strontium orthoborate in R-3c
functional: r2SCAN
ρ: 4.26 g cm⁻³
cohesion energy: 6.26 eV per atom

RuNb38O39 in Pmmm, (001) surface
functional: RPBE
RPBE adsorption energy of N: -0.97 eV